DFT results

With r2SCANh, we obtain for Ta12Y4O35Se (Cm) a bandgap calculated with spin–orbit coupling (SOC) of 2.44 eV, a mass density of 8.09 g cm⁻³ and an E_compound − E_competing phases of 39 meV per atom.
With r2SCANh, we obtain for Mo7OsMg24N32 (Cm) a bandgap calculated with spin–orbit coupling (SOC) of 1.95 eV, a mass density of 3.86 g cm⁻³ and an E_compound − E_competing phases of 10 meV per atom.
With r2SCANh, we obtain for PbLu15Bi15PdO48 (R3) a bandgap calculated with spin–orbit coupling (SOC) of 2.85 eV and a mass density of 9.37 g cm⁻³.
Calculations on AuAgSe (C2/m) with HSE06 yield a bandgap calculated with spin–orbit coupling (SOC) of 1.16 eV.
With HSE06, we obtain for PdZn17HgTe18 (Pmn21) a bandgap calculated with spin–orbit coupling (SOC) of 1.26 eV.
With HSE06, we obtain for In3Cu4Si4BS16 (P-4) a bandgap calculated with spin–orbit coupling (SOC) of 3.03 eV.
With HSE06, we obtain for Sn15Ti8TeO48 (Cm) a bandgap calculated with spin–orbit coupling (SOC) of 2.16 eV, a mass density of 6.11 g cm⁻³ and an E_compound − E_competing phases of 58 meV per atom.
Calculations on Mg7HfSn7GeF48 (P1) with HSE06 yield a bandgap calculated with spin–orbit coupling (SOC) of 4.73 eV.
In experiments on Bi2O3 (phase not stated), the band gap is 2.8 eV (n-type electrode). Calculations on bismuth oxide (Bi2O3) (P1) with HSE06 yield a bandgap calculated with spin–orbit coupling (SOC) of 2.85 eV.
Calculations on Co16Ag3Li13C64O64 (R3m) with HSE06 yield a bandgap calculated with spin–orbit coupling (SOC) of 3.08 eV.
Calculations on PtBe8Zn23Te32 (P-42m) with HSEsol yield a bandgap calculated with spin–orbit coupling (SOC) of 0.55 eV, a mass density of 5.79 g cm⁻³ and an E_compound − E_competing phases of 42 meV per atom.
Calculations on Cr22ReO72P (Pm) with HSE06 yield a bandgap calculated with spin–orbit coupling (SOC) of 1.02 eV.
With HSEsol, we obtain for Al7Zn16Ag7Tl2Te32 (Cmm2) a bandgap calculated with spin–orbit coupling (SOC) of 0.90 eV, a mass density of 5.70 g cm⁻³ and an E_compound − E_competing phases of 31 meV per atom.
With HSE06, we obtain for Al4Zn7Ag4GeTe16 (P-4) a bandgap calculated with spin–orbit coupling (SOC) of 0.96 eV, a mass density of 5.30 g cm⁻³ and an E_compound − E_competing phases of 32 meV per atom.
With r2SCANh, we obtain for CuMg23Mo7ReN32 (P1) a bandgap calculated with spin–orbit coupling (SOC) of 2.03 eV, a mass density of 3.94 g cm⁻³ and an E_compound − E_competing phases of 13 meV per atom.
Calculations on Ba10Zr4TiS20 (I4/m) with HSE06 yield a bandgap calculated with spin–orbit coupling (SOC) of 1.19 eV.